{"compound": "amorphous SiO2 with 4.1 OH per nm²", "system": "etch step (*O)3Si(OH) + HI(g) → (*O)3SiI + H2O(g) (HI replacing OH), at a site where one Si atom starts bonded to O at 1.59, O at 1.61, O at 1.64, O at 1.65 Å, 1.45 nm² cell", "method": "transition-state theory on ωB97M-V//r2SCAN+rVV10", "remark": "r2SCAN+rVV10 missed its lab check on barriers; a lower path may exist; one patch of a glass that a learned potential made; one site of one small amorphous model; the surface is metastable, as it has a lower form", "log10 of the reaction rate per free site (s⁻¹) from the gas at 1 Torr and 25 °C": -20.8, "log10 of the reaction rate per free site (s⁻¹) from the gas at 1 Torr and 250 °C": -10.7, "log10 of the reaction rate per free site (s⁻¹) from the gas at 1 Torr and 600 °C": -5.3, "log10 of the rate constant (s⁻¹) from the adsorbed state at 25 °C": -14.6, "log10 of the rate constant (s⁻¹) from the adsorbed state at 250 °C": -2.8, "log10 of the rate constant (s⁻¹) from the adsorbed state at 600 °C": 3.5}
{"compound": "gas-phase reaction Ru(CO)4(NH3) → Ru(CO)3(NH3) + CO", "method": "ωB97M(2)//PBE0-D3(BJ)", "remark": "this method missed its lab check", "bond dissociation energy at 298 K (as an enthalpy) [kJ/mol]": 114.6}